| crystal | symmetry | method | result |
|---|---|---|---|
| Ag6ScY2 | No. 12 | DFT-r2SCAN | mean Bader charge (Y) 1.66 e; mean Bader charge (Sc) 1.56 e; mean Bader charge (Ag) -0.81 e |
| MoNb2Ti6 | No. 164 | DFT-r2SCAN | mean Bader charge (Ti) 0.68 e; mean Bader charge (Nb) -0.91 e; mean Bader charge (Mo) -2.30 e |
| O13Re2Sb4 | No. 2 | r²SCAN+rVV10 | mean Bader charge (Re) 2.92 e; mean Bader charge (Sb) 2.05 e; mean Bader charge (O) -1.08 e |
| CaRuZn | No. 74 | DFT-r2SCAN | mean Bader charge (Ca) 1.29 e; mean Bader charge (Ru) -0.97 e; mean Bader charge (Zn) -0.32 e |
| BaCuFeO5Y | No. 99 | r²SCAN+U | mean Bader charge (Ba) 1.57 e; mean Bader charge (Y) 2.25 e; mean Bader charge (Cu) 1.09 e; mean Bader charge (Fe) 1.79 e; mean Bader charge (O) -1.34 e |
| Y3RhZn8 | R3m | DFT-r2SCAN | mean Bader charge (Y) 1.53 e; mean Bader charge (Rh) -0.88 e; mean Bader charge (Zn) -0.46 e |
| CaO20P4V4 | No. 2 | r²SCAN+U | mean Bader charge (Ca) 1.58 e; mean Bader charge (V) 2.36 e; mean Bader charge (P) 3.89 e; mean Bader charge (O) -1.33 e |
| Ba4SbBr3 | P2/c | r²SCAN+rVV10 | mean Bader charge (Ba) 1.23 e; mean Bader charge (Sb) -1.95 e; mean Bader charge (Br) -0.99 e |
| C2H10Cl2N2O | No. 14 | r²SCAN+rVV10 | mean Bader charge (C) 0.36 e; mean Bader charge (H) 0.36 e; mean Bader charge (O) -1.18 e; mean Bader charge (N) -0.81 e; mean Bader charge (Cl) -0.75 e |
| I6PbTh | No. 163 | r²SCAN+rVV10 | mean Bader charge (Pb) 1.04 e; mean Bader charge (Th) 2.24 e; mean Bader charge (I) -0.55 e |
| Co2Zn | No. 139 | DFT-r2SCAN | mean Bader charge (Co) -0.04 e; mean Bader charge (Zn) 0.07 e |
| ClFNa2 | No. 129 | DFT-r2SCAN | mean Bader charge (Na) 0.89 e; mean Bader charge (Cl) -0.89 e; mean Bader charge (F) -0.89 e |
| Cl6CsK2Sc | No. 146 | r²SCAN+rVV10 | mean Bader charge (Cs) 0.87 e; mean Bader charge (K) 0.87 e; mean Bader charge (Sc) 2.04 e; mean Bader charge (Cl) -0.77 e |
| PdS8Ti4 | No. 216 | DFT-r2SCAN | mean Bader charge (Pd) 0.32 e; mean Bader charge (Ti) 1.84 e; mean Bader charge (S) -0.96 e |
| AsHf9W4 | No. 194 | DFT-r2SCAN | mean Bader charge (Hf) 0.91 e; mean Bader charge (W) -1.55 e; mean Bader charge (As) -2.01 e |
| AsIrLaO | No. 129 | DFT-r2SCAN | mean Bader charge (La) 1.99 e; mean Bader charge (Ir) -0.48 e; mean Bader charge (As) -0.16 e; mean Bader charge (O) -1.35 e |
| Al8Fe4Gd | No. 139 | DFT-r2SCAN | mean Bader charge (Gd) 1.35 e; mean Bader charge (Fe) -1.85 e; mean Bader charge (Al) 0.76 e |
| Ba2O6TiV | No. 139 | r²SCAN+U | mean Bader charge (Ba) 1.58 e; mean Bader charge (Ti) 2.34 e; mean Bader charge (V) 2.20 e; mean Bader charge (O) -1.28 e |
| AsBi2Sc2Sr2 | No. 139 | r²SCAN+rVV10 | mean Bader charge (Sr) 1.38 e; mean Bader charge (Sc) 1.51 e; mean Bader charge (Bi) -1.88 e; mean Bader charge (As) -2.02 e |
| Au2Ga2Mg3 | No. 65 | DFT-r2SCAN | mean Bader charge (Mg) 1.59 e; mean Bader charge (Au) -1.72 e; mean Bader charge (Ga) -0.66 e |
| C9H9N3O2 | No. 2 | r²SCAN+rVV10 | mean Bader charge (C) 0.17 e; mean Bader charge (H) 0.08 e; mean Bader charge (O) -0.51 e; mean Bader charge (N) -0.41 e |
| Ca4LaTe5 | No. 139 | r²SCAN+rVV10 | mean Bader charge (Ca) 1.47 e; mean Bader charge (La) 1.54 e; mean Bader charge (Te) -1.48 e |
| BaNbO8V2 | No. 164 | r²SCAN+U | mean Bader charge (Ba) 1.69 e; mean Bader charge (Nb) 2.81 e; mean Bader charge (V) 2.24 e; mean Bader charge (O) -1.12 e |
| Br6SrTh | No. 51 | r²SCAN+rVV10 | mean Bader charge (Sr) 1.59 e; mean Bader charge (Th) 2.47 e; mean Bader charge (Br) -0.68 e |
| Nb2PS10Tl | No. 7 | r²SCAN+rVV10 | mean Bader charge (Tl) 0.69 e; mean Bader charge (Nb) 1.72 e; mean Bader charge (P) 1.69 e; mean Bader charge (S) -0.58 e |
| Al3PtU2 | No. 194 | DFT-r2SCAN | mean Bader charge (U) 0.63 e; mean Bader charge (Pt) -3.20 e; mean Bader charge (Al) 0.65 e |
| MoRuV | No. 129 | DFT-r2SCAN | mean Bader charge (V) 0.97 e; mean Bader charge (Mo) -0.20 e; mean Bader charge (Ru) -0.76 e |
| CaGaIn | No. 187 | DFT-r2SCAN | mean Bader charge (Ca) 1.33 e; mean Bader charge (In) -0.64 e; mean Bader charge (Ga) -0.70 e |
| Cu3PdY3 | No. 44 | DFT-r2SCAN | mean Bader charge (Y) 1.60 e; mean Bader charge (Pd) -1.37 e; mean Bader charge (Cu) -1.14 e |
| GaZn6 | No. 148 | DFT-r2SCAN | mean Bader charge (Zn) 0.01 e; mean Bader charge (Ga) -0.04 e |
| ErNaS2 | No. 166 | DFT-r2SCAN | mean Bader charge (Na) 0.87 e; mean Bader charge (Er) 1.97 e; mean Bader charge (S) -1.42 e |
| NpCm2N4 | No. 55 | DFT-r2SCAN | mean Bader charge (Np) 2.33 e; mean Bader charge (Cm) 1.85 e; mean Bader charge (N) -1.51 e |